ordered In$_{0.125}$Al$_{0.875}$N (Cm), point defect $\mathrm{Be_{In}}$, atomically ordered alloy by r2SCAN → r$_{min}$(Be–N), charge state q = 0 1.71 Å, displacement of Be from the lattice site in charge state 0 0.41 Å, r$_{min}$(Be–N), charge state q = -1 1.81 Å, displacement of Be from the lattice site in charge state -1 0.03 Å